{"compound": "ZrSi₂(021) slab with one S atom substituted at the Zr site 1.1 Å below its Si-terminated surface", "system": "axes c < a < b, S relaxes off the site", "method": "rev-vdW-DF2", "remark": "this method missed its lab check on pure metals; metastable, as the impurity lies lower away from the site", "substitutional formation energy E_f (μ_S from gaseous H₂S minus H₂, μ_Zr from bulk solid Zr) [eV]": 2.35, "ΔE_seg (this site minus the equivalent site at 4.6 Å depth) [eV]": -1.50}
{"compound": "loss of H⁺ and H₂O from [Sn(C₂HO₄)(H₂O)₃]⁺ to give [Sn(C₂O₄)(H₂O)₂] in water", "system": "ligand, in any protonation state: oxalate", "method": "ωB97M-V/SMD//B3LYP-D4 with 12 explicit outer waters plus a DLPNO-CCSD(T) correction found without them", "remark": "the same calculation in ωB97M-V/SMD missed its lab check; the method's mean absolute error on like measurements is 1.9 log units", "pKa (25 °C)": -2.6}
{"compound": "Ge2Si≡Si• center near the interface of HfO₂/SiO₂ with Si₀.₇₅Ge₀.₂₅(001) coherently strained to Si", "system": "0.6 Å into the Si0.75Ge0.25 from interface 4, the lower (001) face of Si0.75Ge0.25 against SiO2, total charge 0, reaction: Si-H + H2O → Si-OH + H2", "method": "DFT-r2SCAN", "remark": "one path at one site in one model; not checked against measurements", "barrier for the forward reaction [eV]": 1.56, "ETS − EFS [eV]": 1.72, "reaction energy ΔEr (EFS − EIS) [eV]": -0.17}
{"compound": "MgO", "space_group": "Fm3̄m, no. 225", "system": "Ti replacing Mg (Ti_Mg), charge 0, spin 1, about C2h symmetry, nucleus: Ti with 6 O at 2.14 to 2.19 Å, part of the defect and with the most spin", "method": "DFT-HSE06", "remark": "transition-metal guests' couplings missed their lab check; much of the isotropic part may be the PAW potential's error; the orbital term is left out, and may be large", "⁴⁷Ti hyperfine matrix eigenvalue with the smallest absolute value [MHz]": 25.6, "⁴⁷Ti principal hyperfine coupling constant (intermediate in magnitude) [MHz]": 44.9, "principal titanium-47 hyperfine parameter of greatest magnitude [MHz]": 47.7, "core-polarization (CP) term of the ⁴⁷Ti contact hyperfine interaction [MHz]": 50.8}
{"compound": "Ti2AlC", "space_group": "P63/mmc", "system": "He migration by the interstitial mechanism, at the highest saddle for diffusion in three dimensions, He next to 2 Ti and 2 C", "method": "DFT-r2SCAN", "q_Bader(He) [e]": -0.13, "QTAIM atomic basin volume of He [Å^3]": 3.1}
{"compound": "F interstitial located at the Sigma 5 (210)[001] symmetric tilt boundary in fluorite NiSi₂", "system": "1.30 nm² per solute atom", "method": "DFT-PBEsol", "remark": "not checked against measurements; it's nearly two separate defects in one place; the cut leaves faces that lie above the crystal's plain ones; a host atom has crossed to the other face", "change in Griffith work of interfacial separation per solute atom (Rice-Wang, negative if embrittling), solute kept at the site where cleavage finds it [eV]": -0.84}
{"compound": "InAs", "space_group": "F4̄3m, no. 216", "system": "one-dimensional strain normal to (100), laterally clamped", "method": "DFT-PBEsol", "σ_true at 18% tensile strain [GPa]": 10.8, "σ_true at 21% tensile strain [GPa]": 11.9, "σ_true at 24% tensile strain [GPa]": 12.8, "σ_true at 27% tensile strain [GPa]": 13.5, "σ_true at 30% tensile strain [GPa]": 13.9, "σ_true at 33% tensile strain [GPa]": 14.2}
{"compound": "MgZnO2 (Pmc21) with In on 6.25% of the Zn sites (1.3×10²¹ cm⁻³)", "system": "ordered alloy, periodic array of neutral dopants, at the undoped r2SCAN lattice, no spin-orbit coupling", "method": "LAK on r²SCAN geometries", "remark": "not checked against measurements", "free-electron count per dopant": 1}
{"compound": "N vacancy in the interfacial region of pseudomorphic Al₀.₅Ga₀.₅N on GaN(0001)", "system": "6.1 Å into Al₀.₅Ga₀.₅N from interface 1, Ga-face GaN (0001) / Al₀.₅Ga₀.₅N, mixed 2 Al, 2 Ga coordination", "method": "TASK", "remark": "one site in one model; one charge is only metastable; the same calculation in HSE06 missed its lab check", "thermodynamic charge transition level ε(+3/+1) referenced to the GaN valence band maximum [eV]": -0.01, "thermodynamic charge transition level ε(+2/+1) referenced to the GaN valence band maximum [eV]": -0.10, "thermodynamic charge transition level ε(0/-1) referenced to the GaN valence band maximum [eV]": 3.22}
{"compound": "Ni at the (20-21)[1-210] symmetric tilt grain boundary in hcp Ru", "system": "substituting on the most compressed Ru site, one solute atom per 0.72 nm²", "method": "DFT-r2SCAN", "remark": "this method missed its lab check", "E_seg vs. substitutional solute in bulk Ru (E_seg < 0: segregation favored) [eV]": -0.27}
{"compound": "Mo at the Σ3 (112)[11̄0] coherent twin boundary in bcc W", "system": "substitutional (W replaced), solute loading 1.36 atoms per nm²", "method": "r²SCAN + Landauer transport", "remark": "this method missed its lab check on pure metals' clean boundaries; may not be converged", "added area-specific resistance vs. the undoped boundary [fΩ m²]": -0.008, "RA product [fΩ m²]": 0.987, "mean reflection coefficient for electrons [%]": 45.3, "area-normalized Landauer conductance [×10¹⁵ S/m²]": 0.4584}
{"compound": "antipolar orthorhombic (Pbca) ZrO2 with S on 1.56% of the anion sites", "system": "fully relaxed Zr₃₂O₆₃S supercell", "method": "DFT-r2SCAN", "remark": "not checked against measurements", "computed bandgap energy (counting any defect levels) [eV]": 3.49}
{"compound": "zinc-blende InP", "space_group": "F-43m", "system": "interstitial P, net spin 0 μB at charge +3 and 1 μB at charge +2", "method": "DFT-HSE06", "remark": "one charge is never the lowest (negative U); one vibration describes it poorly; from an extrapolated curve; such barriers missed their lab check, and real ones can be far lower", "classical barrier to electron trapping by the defect in charge state +3, from configuration-coordinate curves [eV]": 0.18}
{"compound": "Hf₀.₂₅Zr₀.₇₅O₂, tetragonal, S.G. P42/nmc, 6.25% of cation sites occupied by Si", "system": "unstressed, disorder represented by a single Zr₂₃Hf₇Si₂O₆₄ quasirandom cell", "method": "HSE06 on r²SCAN+rVV10 geometries", "remark": "not checked against measurements", "computed bandgap energy (counting any defect levels) [eV]": 5.78}
{"compound": "amorphous In-Ga-Zn oxide (In:Ga:Zn = 5:1:3)", "system": "O atom (bonded to 2 In and 2 Zn; 2.51 Å from the defect) at an O vacancy with one H 2.4 Å away (charge -1; as H on metal; the missing O was bonded to 2 In, 1 Ga and 1 Zn; the metals nearest to the vacant site are In at 1.5 Å, In at 1.8 Å, Zn at 2.6 Å, Ga at 2.9 Å and Zn at 3.7 Å)", "method": "HSE06 on r²SCAN geometries", "remark": "such values missed their lab check; a learned potential made the glass; it may ionize in a larger cell; metals trap two of the electrons, and in HSE06 such forms are almost never as stable as charge +1", "oxygen-17 quadrupolar coupling C_Q [MHz]": 2.02}
{"compound": "cubic GaSb", "system": "I replacing Sb (I_Sb)", "method": "DD-RSH-CAM", "remark": "a further charge may be stable", "highest stable charge q [e]": 2}